In experiments on ZnO (P63mc), the electron mass is 0.28 m_e (density-of-states). When zinc oxide is calculated with WC, the electron band mass is 0.13 m_0. We ran r²SCAN+rVV10 on InBPSb in R3m (+1.5% biaxial strain in the (0001) plane) and found that its electron band mass is 0.19 m_0. When trigonal GaB₂N₂P in P3m1 (lattice parameters set to AlB₂N₂P values) is calculated with LAK, the electron band mass is 0.44 m_0. When rock-salt BaS in Fm-3m (+1% biaxial strain in the (001) plane, other dimensions held) is calculated with PW91 (remark: doubtful), the electron band mass is 0.46 m_0. When unstrained CdTe (F-43m) is measured, the electron mass is 0.0963 m_e (polaron mass, at resonance energy 1.28 meV, cyclotron resonance). We ran PBEsol+D3 on cadmium telluride (-0.5% equibiaxial strain in (110)) and found that its electron band mass is 0.05 m_0. We ran vdW-DF-cx on calcite-type scandium borate and found that its electron band mass is 1.42 m_0. When rhombohedral sodium azide (+3% strain along [11-20], no Poisson relaxation) is calculated with r2SCAN, the electron band mass is 1.46 m_0. We ran PBEsol on trigonal ZnHgMgTe₃ in P3m1 and found that its electron band mass is 0.05 m_0. We ran LDA on rock-salt CaSe in Fm-3m (at 2 GPa) and found that its electron band mass is 0.36 m_0. We ran PBE on trigonal Zn₂CaAs₂ in P-3m1 and found that its electron band mass is 0.18 m_0. We ran PBE+D3 on NaCl-type lithium iodide (-0.75% equibiaxial strain in (001)) (remark: doubtful) and found that its electron band mass is 0.52 m_0. When trigonal Zn₂MgSe₂Te in P3m1 is calculated with PBEsol, the electron band mass is 0.12 m_0.